compound  space group  case  method  remark  hole eff. mass (directional harmonic avg.) [m_0]
Nb$_{4}$Ir$_{4}$Ga$_{2}$BiSb  I$\bar{4}$  +6.75% shear strain between [110] and [001]  hybrid DFT (HSE06)  doubtful  0.529
C$_{28}$H$_{12}$F$_{4}$N$_{4}$O$_{2}$S$_{2}$  P$\bar{1}$  -  rVV10  doubtful: the gap is so narrow that the bands may be inverted  1.395
C$_{7}$H$_{8}$O$_{2}$S  P$\bar{1}$  -  HSE06+D3  doubtful  4.077
double perovskite LiLa$_{2}$NbO$_{6}$  -  -  DFT (r2SCAN)  doubtful  2.430